Calculated properties

crystal  space group  case  experiment  theory  remark  result
InSe  I4/mcm  -  InSe (phase not stated): formation enthalpy = -28.2 kcal/mol (298 K, combustion calorimetry)  LAK  doubtful: it includes the strain energy of another functional's geometry  formation energy -0.61 eV atom⁻¹
Li₂SrGa₂  I4/mmm  +2% biaxial strain in the (001) plane  -  GGA-PBE  -  V/N 23.0 Å³/atom
Cd3ZnTe2Se2  Cmm2  +1.5% uniaxial strain along [010], other dimensions held  -  B3LYP  -  theoretical E_g (direct) 1.819 eV
Pt₂Sb₃  P6₃/mmc  -  -  GGA-PBEsol  doubtful  electronic density of states near the Fermi level (within about 0.2 eV) 0.593 states/eV per atom